First-principles data

When Hf(NEt2)4 adsorbed on TiN(111), with a full layer of O in the places of the next N, and H on one O in three (coverage 0.62 × 10¹⁴ cm⁻², molecular state) is calculated with r²SCAN+rVV10 (remark: an idealized termination; at best metastable, as a reacted form is lower in r2SCAN+rVV10), the shortest H···N hydrogen-bond distance (surface O-H donor) is 1.68 Å, the maximum change in Hf–N bond length upon adsorption is 0.113 Å, the maximum change in C–N bond length upon adsorption is 0.023 Å and the largest Δr(C–C) upon adsorption is -0.012 Å. We ran r²SCAN+rVV10 on RuCpEt(CO)2 adsorbed on α-cristobalite SiO2(101) with 4.9 single silanols per nm² (coverage 0.61 × 10¹⁴ cm⁻², molecular state) and found that its O-H(surf)···O hydrogen bond length (shortest, H···O) is 1.99 Å and its maximum change in Ru–C bond length upon adsorption is -0.015 Å. We ran r²SCAN+rVV10 on the H2O adsorption complex on Si0.5Ge0.5(100)-(2x1) at an chlorine coverage of one atom per dimer atom (coverage 0.82 × 10¹⁴ cm⁻², molecular state) (remark: one random arrangement of the alloy) and found that its d_min(H···Cl) for O-H···Cl hydrogen bonds donated by the adsorbate is 2.27 Å and its maximum change in O–H bond length upon adsorption is 0.010 Å. When Hf(MeCp)2Me(OMe) adsorbed on amorphous HfO2 with 6.7 OH per nm² (coverage 0.42 × 10¹⁴ cm⁻², molecular state) is calculated with r²SCAN+rVV10 (remark: one small patch, and a learned potential made the glass), the O-H(surf)···O hydrogen bond length (shortest, H···O) is 1.71 Å, the maximum change in Hf–O bond length upon adsorption is 0.079 Å, the maximum change in Hf–C bond length upon adsorption is -0.036 Å and the maximum change in C–O bond length upon adsorption is 0.029 Å. When HF on clean α-MoO3(010) (coverage 0.77 × 10¹⁴ cm⁻², molecular state) is calculated with r²SCAN+rVV10, the d_min(H···O) for F-H···O hydrogen bonds donated by the adsorbate is 1.89 Å and the maximum change in F–H bond length upon adsorption is 0.010 Å. We ran r²SCAN+rVV10 on XeF2 adsorbed on Si(100)-(2×1), with one OH and one H on each dimer, and every OH on the same side of the row (coverage 0.85 per nm², intact) (remark: at best metastable, as a reacted form is lower in r2SCAN+rVV10) and found that its shortest H···F hydrogen-bond distance (surface O-H donor) is 1.77 Å and its maximum change in Xe–F bond length upon adsorption is 0.033 Å. We ran r²SCAN+rVV10 on disilazane adsorbed on hydroxylated α-Al2O3(0001), with 15.3 bridging OH per nm² (coverage 0.73 × 10¹⁴ cm⁻², molecular state) and found that its d_min(H···O) for N-H···O hydrogen bonds donated by the adsorbate is 2.02 Å and its maximum change in N–H bond length upon adsorption is 0.010 Å. When HCOOH on 4H-SiC(0001) terminated by one OH group per surface Si atom (coverage 1.02 × 10¹⁴ cm⁻², molecular state) is calculated with r²SCAN+rVV10 (remark: an idealized termination), the H-bond distance (shortest), adsorbate O-H donor, H···O acceptor is 1.64 Å, the maximum change in O–H bond length upon adsorption is 0.031 Å, the maximum change in C–O bond length upon adsorption is -0.026 Å and the maximum change in C–H bond length upon adsorption is 0.001 Å. When NH3(ads) on β-Si3N4(0001), surface termination 6.0 NH2/nm² + 6.0 NH/nm² (coverage 0.67 × 10¹⁴ cm⁻², molecular state) is calculated with r²SCAN+rVV10, the H-bond distance (shortest), adsorbate N-H donor, H···N acceptor is 2.09 Å and the maximum change in N–H bond length upon adsorption is 0.006 Å. We ran r²SCAN+rVV10 on SiMe3Cl adsorbed on GaN(0001), with OH on three in four of the top Ga atoms and H2O on the rest (coverage 0.95 × 10¹⁴ cm⁻², molecular state) (remark: the slab has an unscreened polarization field; the surface is metastable, as it has a lower form; at best metastable, as a reacted form is lower in r2SCAN+rVV10) and found that its shortest H···Cl hydrogen-bond distance (surface O-H donor) is 2.57 Å and its maximum change in Si–Cl bond length upon adsorption is 0.019 Å. When HBr over fluorinated rutile SnO2(110) bearing F at 4.7 nm⁻² in terminal and 4.7 nm⁻² in bridging sites (coverage 0.78 × 10¹⁴ cm⁻², molecular state) is calculated with r²SCAN+rVV10, the d_min(H···F) for Br-H···F hydrogen bonds donated by the adsorbate is 1.99 Å and the maximum change in Br–H bond length upon adsorption is 0.012 Å. We ran r²SCAN+rVV10 on N2H4 adsorbed on θ-TaN(0001), with a full layer of NH in the places of the next N (coverage 1.12 per nm², intact) (remark: an idealized termination) and found that its N-H(surf)···N hydrogen bond length (shortest, H···N) is 2.17 Å, its maximum change in N–H bond length upon adsorption is 0.006 Å and its largest Δr(N–N) upon adsorption is 0.000 Å. When H2O2 on AlN(0001) terminated by a 3:1 mix of NH2 and NH3 on the top Al atoms (coverage 1.00 × 10¹⁴ cm⁻², molecular state) is calculated with r²SCAN+rVV10 (remark: the slab has an unscreened polarization field), the d_min(H···N) for O-H···N hydrogen bonds donated by the adsorbate is 1.78 Å, the maximum change in O–H bond length upon adsorption is 0.036 Å and the largest Δr(O–O) upon adsorption is 0.004 Å. When acetic acid adsorbed on amorphous Si2N2O with 1.7 NH2, 3.4 OH and 3.4 NH per nm² (coverage 0.85 × 10¹⁴ cm⁻², molecular state) is calculated with r²SCAN+rVV10 (remark: one small patch, and a learned potential made the glass; the surface is metastable, as it has a lower form), the d_min(H···N) for O-H···N hydrogen bonds donated by the adsorbate is 1.64 Å, the maximum change in O–H bond length upon adsorption is 0.063 Å, the maximum change in C–O bond length upon adsorption is -0.035 Å and the maximum change in C–H bond length upon adsorption is 0.003 Å. We ran r²SCAN+rVV10 on H2S adsorbed on zinc-blende ZnS(110), with one H2S for each top Zn, a third of them split into SH and H (coverage 0.82 × 10¹⁴ cm⁻², molecular state) and found that its H-bond distance (shortest), adsorbate S-H donor, H···S acceptor is 2.63 Å and its maximum change in S–H bond length upon adsorption is 0.009 Å.